According to r2SCAN+rVV10, I4/mmm MoSi2(001) on Fm-3m HfN(100) has a work of separation (WoS) of 3.05 J/m^2, a shortest nearest-neighbour distance across the interface of 2.69 angstrom and a work function difference (MoSi2 minus HfN) of 2.37 eV.

At the r2SCAN+rVV10 level, K2HgO2(001) deposited on CuAlSe2(110) shows a work of separation (WoS) of 0.199 J/m^2, a shortest nearest-neighbour distance across the interface of 3.06 angstrom and an interface dipole barrier of -1.04 eV.

According to r2SCAN+rVV10, PdGa(100) deposited on YCu5(10-10) has a work of separation (WoS) of 2.77 J/m^2, a shortest nearest-neighbour distance across the interface of 2.31 angstrom and a work function difference (PdGa minus YCu5) of 1.29 eV.

According to r2SCAN+rVV10, ZrIr3(111) deposited on Nb2O5(100) (remark: this method failed a lab check: work of separation) has a work of separation (WoS) of 1.98 J/m^2.

According to r2SCAN+rVV10, Cu(111) in contact with Nb2O5(111) (B-type pentoxide structure) (remark: this method failed a lab check: a work of adhesion's change between two substrates) has an interfacial cleavage energy of 0.900 J/m^2, a work of adhesion W_ad (at most 2γ_metal) of 0.899 J/m^2 and a contact angle (CA) of 121 deg.

According to r2SCAN+rVV10, P21/c TlAsS2(001) on Fm-3m MgO(100) has a work of separation (WoS) of 0.391 J/m^2, a shortest nearest-neighbour distance across the interface of 2.84 angstrom and an interface dipole barrier of -0.000858 eV.

At the r2SCAN meta-GGA level, BaCa2O3 (P-3m1) shows an ε_elec from r2SCAN of 3.77.

According to r2SCAN+rVV10, AgBr(100) deposited on Ba3Nb2O8(01-12) has a work of separation (WoS) of 0.627 J/m^2, a shortest nearest-neighbour distance across the interface of 2.18 angstrom and an interface dipole barrier of 1.11 eV.

At the r2SCAN+rVV10 level, MgGeN2(010) deposited on AgCl(110) shows a work of separation (WoS) of 1.12 J/m^2, a shortest nearest-neighbour distance across the interface of 2.12 angstrom and an interface dipole barrier of -0.749 eV.

At the HSE06+SOC level, In0.0625Al0.1875Ga0.75N/GaN on a (0001) ZnO substrate shows a conduction band step from In0.0625Al0.1875Ga0.75N to GaN of -0.0550 eV, a calculated band gap of In0.0625Al0.1875Ga0.75N of 3.21 eV and a calculated band gap of GaN of 3.04 eV.

According to r2SCAN+rVV10, R-3m SrZrN2(10-14) on R-3m CaCN2(11-20) has a work of separation (WoS) of 0.696 J/m^2, a shortest nearest-neighbour distance across the interface of 2.46 angstrom and an interface dipole barrier of -0.402 eV.

According to r2SCAN+rVV10, Pd4Se(001) deposited on LaS(100) has a work of separation (WoS) of 2.71 J/m^2, a shortest nearest-neighbour distance across the interface of 2.32 angstrom and a work function difference (Pd4Se minus LaS) of 2.75 eV.